Q: What does PBE give for Al₈YCa (Cmmm) (+2.4% axial strain along [010] at fixed cross-section)?
A: The mean distance to the nearest neighbour is 2.747 Å, the shortest distance from Y to its first shell of neighbours is 3.247 Å and the longest distance from Y to its first shell of neighbours is 3.613 Å.

Q: What does r2SCAN give for TiSi (Pm3̄m) (at 1.5 GPa) (remark: without LO-TO splitting)?
A: The highest zone-center phonon is 280 cm-1.